| formula | space group | case | method | remark | result |
|---|---|---|---|---|---|
| calcium dioxide (CaO2) | Fm-3m, cubic | - | AM05 | doubtful: a missing or small moment may come from starting with too little spin, or none | density of states within about 0.2 eV of the Fermi level 2.007 states/eV per atom; mean Fermi velocity 2.115 10⁵ m/s |
| vanadium(IV) sulfide (VS2) | R3m, rhombohedral | same cell size and shape as TaS2 | vdW-DF-cx | - | density of states within about 0.2 eV of the Fermi level 0.586 states/eV per atom; spin polarisation near the Fermi level -22.13 %; largest spin moment on one atom 0.903 μB |
| Ti3V2C3N2 | I4/mmm, tetragonal | same cell size and shape as Hf3V2C3N2 | r²SCAN+SOC | - | density of states within about 0.2 eV of the Fermi level 0.547 states/eV per atom |
| SbB3P3As | Cm, monoclinic | - | r2SCAN | - | density of states within about 0.2 eV of the Fermi level 0.152 states/eV per atom |